First-principles data

| Compound | Case | Functional | Remark | Result |
|---|---|---|---|---|
| amorphous Si₃N₄ with surface densities of 4.3 NH₂ and 4.3 NH per nm² | H2 adsorbed on a full inhibitor layer of benzotriazole (bound by benzotriazole + NH2* → C6H4N3* + NH3; 3.4 per nm²), 1.16 nm² cell | transition-state theory on HSE06-D3(BJ)//r2SCAN+rVV10 | r2SCAN+rVV10 missed its lab check on layers' densities and losses; one patch of a glass that a learned potential made; the slab has a lower form | Arrhenius activation energy for molecular desorption (250 °C) 0.05 eV; log10(k_des/s⁻¹) for molecular desorption at 150 °C 12.3; log10(k_des/s⁻¹) for molecular desorption at 250 °C 12.4; log10(k_des/s⁻¹) for molecular desorption at 350 °C 12.5; log10(k_des/s⁻¹) for molecular desorption at 450 °C 12.5 |
| bare tungsten(110) | AlCl3 adsorbed on a full inhibitor layer of (dimethylamino)trimethylsilane (bound by SiMe3(NMe2) → SiC5H14N* + ½ H2; 2.0 per nm²), less one molecule per cell,, 1.48 nm² cell | transition-state theory on r2SCAN+rVV10 | not checked against measurements; with estimated vibrations | Arrhenius activation energy for molecular desorption (250 °C) 3.02 eV; log10 of the pre-exponential for desorption of the adsorbed molecule without reaction, in s⁻¹, at 250 °C 16.7; log10(k_des/s⁻¹) for molecular desorption at 150 °C -19.3; log10(k_des/s⁻¹) for molecular desorption at 250 °C -12.4; log10(k_des/s⁻¹) for molecular desorption at 350 °C -7.7 |
| a-HfO₂ slab with 6.7 surface OH per nm² | H2O adsorbed on a full inhibitor layer of hexanethiol (bound by HexSH + OH* → C6H13S* + H2O; 4.2 per nm²), 1.19 nm² cell | transition-state theory on r2SCAN+rVV10 | this method missed its lab check on layers' densities and losses; one patch of a glass that a learned potential made | Arrhenius activation energy for molecular desorption (250 °C) 0.64 eV; log10 of the pre-exponential for desorption of the adsorbed molecule without reaction, in s⁻¹, at 250 °C 16.0; log10(k_des/s⁻¹) for molecular desorption at 150 °C 8.4; log10(k_des/s⁻¹) for molecular desorption at 250 °C 9.9; log10(k_des/s⁻¹) for molecular desorption at 350 °C 10.8; log10(k_des/s⁻¹) for molecular desorption at 450 °C 11.5 |
| a-SiO₂ slab with 4.1 surface OH per nm² | dichlorobis(cyclopentadienyl)hafnium adsorbed on a full inhibitor layer of bis(dimethylamino)dimethylsilane (bound by SiMe2(NMe2)2 + H* → SiC4H12N* + C2H7N; 2.1 per nm²), less one molecule per cell,, 1.45 nm² cell | transition-state theory on HSE06-D3(BJ)//r2SCAN+rVV10 | not checked against measurements; one patch of a glass that a learned potential made; the reference layer relaxed to a lower form; the slab has a lower form; with estimated vibrations | Arrhenius activation energy for molecular desorption (250 °C) 0.87 eV; log10(k_des/s⁻¹) for molecular desorption at 150 °C 7.2; log10(k_des/s⁻¹) for molecular desorption at 250 °C 9.2; log10(k_des/s⁻¹) for molecular desorption at 350 °C 10.6 |
| amorphous Al2O3 with 7.2 OH per nm² | MoO2Cl2 adsorbed on a full inhibitor layer of phenol (bound by phenol + OH* → C6H5O* + H2O; 3.6 per nm²), less one molecule per cell,, 1.11 nm² cell | transition-state theory on rev-vdW-DF2//r2SCAN+rVV10 | not checked against measurements; one patch of a glass that a learned potential made; the slab has a lower form; with estimated vibrations | Arrhenius activation energy for molecular desorption (400 °C) 1.02 eV; log10(k_des/s⁻¹) for molecular desorption at 250 °C 8.1; log10(k_des/s⁻¹) for molecular desorption at 400 °C 10.4; log10(k_des/s⁻¹) for molecular desorption at 550 °C 11.7 |
| bare ruthenium(0001) | RuO4 adsorbed on a full inhibitor layer of ethanol (bound by EtOH → C2H5O* + ½ H2; 5.7 per nm²), less one molecule per cell,, 1.57 nm² cell | transition-state theory on rev-vdW-DF2//r2SCAN+rVV10 | not checked against measurements; the adsorbed precursor is ionized, so this holds only at about one per cell; with estimated vibrations | Arrhenius activation energy for molecular desorption (250 °C) 0.83 eV; log10(k_des/s⁻¹) for molecular desorption at 150 °C 5.5; log10(k_des/s⁻¹) for molecular desorption at 250 °C 7.4; log10(k_des/s⁻¹) for molecular desorption at 350 °C 8.7 |
| bare TiN(100) slab | TiCl4 adsorbed on a full inhibitor layer of bis(dimethylamino)dimethylsilane (bound by SiMe2(NMe2)2 → SiC4H12N* + C2H6N*; 1.1 per nm²), less one molecule per cell,, 1.78 nm² cell | transition-state theory on optB88-vdW//r2SCAN+rVV10 | not checked against measurements; its electronic state is in doubt; with estimated vibrations | Arrhenius activation energy for molecular desorption (250 °C) 4.11 eV; log10(k_des/s⁻¹) for molecular desorption at 150 °C -30.8; log10(k_des/s⁻¹) for molecular desorption at 250 °C -21.4; log10(k_des/s⁻¹) for molecular desorption at 350 °C -15.1 |